With LAK, we obtain for PdPtNi3GeSi3 (No. 6) (remark: doubtful: it includes the strain energy of another functional's geometry) a ΔH_mix relative to Pd2Ni3GeSi3 (Amm2) and Pt2Ni3GeSi3 (Amm2) of -6.487 meV/atom.